| Formula | Symmetry | System | Method | Remark | Result |
|---|---|---|---|---|---|
| (001) facet of CuCl2 | - | reaction Cu* + 2 Cl* + CH3OH(g) → Cu vacancy + CuCl(OCH3)(g) + HCl(g) at a top Cu atom (originally bonded to 4 Cl), cell area 1.67 nm² | RPBE//r²SCAN+rVV10 | r2SCAN+rVV10 missed its lab check on which materials etch; a lower magnetic state may exist; its electronic state is in doubt | overall reaction energy per atom removed 1.80 eV |
| uncharged 180° domain wall in an NbOI2-type monolayer of NbOBr2 | - | at +4% strain along the metal-oxygen chain axis with the other axis held, started within a pair of chains, two walls per 4 cells | r²SCAN+rVV10 | not checked against measurements; the wall may be at a saddle, and functionals differ widely | wall energy (negative if stripes are preferred) 2.82 meV/Å; wall width (from the steepest gradient between rows) 3.0 Å; peak polar displacement between the walls as a share of the uniform layer's 1 |
| amorphous carbon-doped silicon oxide (SiCOH) with a methyl/Si molar ratio of one third (represented by Si30C10O55H30) | - | reaction Si-O + H2O → Si-OH + H-O of one molecule with one Si-O bond, one 1.63 Å bond chosen for a low-energy final state, first coordination shell 3 O + 1 C around the attacked Si and 2 Si around the leaving O, whose bond angle is 151° | transition-state theory on r²SCAN+rVV10 | not checked against measurements; the glass is a bond-switching model; no tunnelling or back reaction | log10 of the prefactor in s⁻¹ (including the zero-point term, 25 °C) 14.6; log10 of the rate constant in s⁻¹ (once the molecule is beside the bond, 400 °C) 6.0; log10 of the rate per bond in s⁻¹ (in equilibrium with the gas at 1 bar, 400 °C) -2.4; log10 of the prefactor in s⁻¹ (including the zero-point term, 400 °C) 13.5; log10 of the rate constant in s⁻¹ (once the molecule is beside the bond, 900 °C) 8.8; log10 of the rate per bond in s⁻¹ (in equilibrium with the gas at 1 bar, 900 °C) 0.8 |
| Ge-doped t-ZrO2 (P42/nmc) with 3.12% cation substitution and 1.56% of O sites vacant, the vacancies left uncompensated | - | fully relaxed Zr31GeO63 supercell, one special quasi-random structure | LDA | the same calculation in r2SCAN+rVV10 missed its lab check | mean static permittivity (at fixed strain) 37.6; lowest principal static permittivity (at fixed strain) 22.3; middle principal static permittivity (at fixed strain) 43.9; highest principal static permittivity (at fixed strain) 46.7 |
| MoNBr2* dissociation to MoNBr* and Br* on the Mo/N termination of β-Mo2N(001) | - | - | optB88-vdW//rev-vdW-DF2 | this method puts whole depositions too far uphill | reaction energy (each species adsorbed separately) -0.44 eV |
| PtAl2 | Fm-3m | (110) surface, fluorite-type structure, 16.7 Å slab, relaxed in the 1×1 cell, cut between atomic planes 2.09 Å apart, with Pt and Al outermost on both sides, for the outermost Pt atom | r2SCAN | - | outward displacement from the bulk site -0.06 Å; lateral displacement from the bulk site 0.00 Å; Bader charge -3.12 e; shortest Pt-Al distance 2.498 Å |
| the Σ39 (752)[-111] symmetric tilt grain boundary in CsCl-type RhAl | - | - | PBEsol | not checked against measurements | grain boundary energy 1.522 J/m² |
| H/Si(001)-(2×1) (fully covered apart from the reacting sites) | - | gain peak (mostly the C-H stretch of CH bonded to C and Si) in the infrared difference spectrum (after less before, reacting groups only, field normal to the surface, 20 cm-1 line width) of the step C2H2(g) → C2H2* (at the two atoms of one dimer (bare Si and bare Si)), simulation cell of 2.4 nm² | r²SCAN+rVV10 | not checked against measurements; this method's intensities are noisy on Si and Ge, and weak ones by twofold or more; the product may have lower forms | infrared intensity gained (per cell, as that of one line of the same height) 13 km/mol |
| 4H-SiC | - | point defect Mo_Si, Si_k site, net magnetic moment 2 μB when the charge is 0 and 3 μB when it is -1 | r2SCAN | the spin is unsure; one charge would lose its carrier to a band | mass-weighted displacement ΔQ between the charge states (0/-1) 0.67 amu^½ Å; largest displacement of an atom between the charge states (0/-1) 0.04 Å |
| clean Mo(110) | - | reaction MoCl5 → MoCl4* + Cl* at a full inhibitor layer of pinacolborane (bound by HBpin → BC6H12O2* + ½ H2; 2.6 per nm²), in-plane cell area 1.54 nm², pressure of the gas 10 Pa | transition-state theory on optB88-vdW//r²SCAN+rVV10 | not checked against measurements; an unconfirmed saddle; each molecule is taken to wait as the bound ion; the adsorbed precursor is ionized, so this holds only at about one per cell; with estimated vibrations | Arrhenius activation energy of the reaction from the adsorbed state (400 °C) 1.71 eV; log10 of the rate constant of the reaction from the adsorbed state in s⁻¹ (400 °C) -0.8; log10 of the forward rate per site in s⁻¹, ignoring the reverse reaction (400 °C) -0.8 |
| Cu/W2N(001) (single adatom, clean surface, tetragonal β-Mo2N structure type) | - | - | transition-state theory on rev-vdW-DF2 | the same calculation in r2SCAN+rVV10 missed its lab check on barriers; the surface is metastable, as it has a lower form | rate per path of hopping in the easiest direction (25 °C) 3.3e-05 s⁻¹; rate per path of hopping in the easiest direction (100 °C) 0.11 s⁻¹; rate per path of hopping in the easiest direction (250 °C) 1200 s⁻¹; rate per path of hopping in the easiest direction (400 °C) 190000 s⁻¹ |
| free pair of neutral argon and copper atoms | - | most stable electronic state found, E = 0 for the dissociated atoms | scalar-relativistic Hartree-Fock | not checked against measurements | interaction energy (1.1 Å apart) 47.57 eV; interaction energy (1.2 Å apart) 31.66 eV; interaction energy (1.3 Å apart) 21.06 eV; interaction energy (1.4 Å apart) 14.03 eV; interaction energy (1.5 Å apart) 9.420 eV; interaction energy (1.6 Å apart) 6.411 eV |
| reaction Rh(hfac)(CO)2* → Rh(hfac)(CO)* + CO* on Rh(211) | - | hfac: hexafluoroacetylacetonate | optB88-vdW//rev-vdW-DF2 | this method puts whole depositions too far uphill | reaction energy (each species adsorbed separately) -0.47 eV |
| monoclinic ZnGaInO4 | P2/m, No. 10 | O_i-Al_Ga pair, Ga and Zn ordered in rows, charge +1, spin 1/2, about Cs symmetry, nucleus: O with 1 O at 1.31 Å and 2 In at 2.27 Å, part of the defect, 1.31 Å from the atom with the most spin | r²SCAN on HSE06 geometries | in a test radical the isotropic part was over 25% off the all-electron value | isotropic ¹⁷O hyperfine coupling a -54.8 MHz; axial ¹⁷O hyperfine coupling b (A∥ = a + 2b) -72.4 MHz |
| AlF2 adsorbed on Al-terminated RuAl(100) | - | - | rev-vdW-DF2 | - | net Bader charge on the adsorbate -1.09 e; work function change on adsorption (one adsorbate per 1.07 nm²) 0.56 eV; highest harmonic wavenumber of the adsorbate 407 cm-1 |
| decomposition of adsorbed CCHCHCCCHCC to adsorbed CCHCHCCCHC and adsorbed atomic carbon on the Ir(211) surface | - | - | r²SCAN+rVV10//rev-vdW-DF2 | the same calculation in rev-vdW-DF2 missed its lab check | activation barrier from the adsorbed reactant 1.42 eV |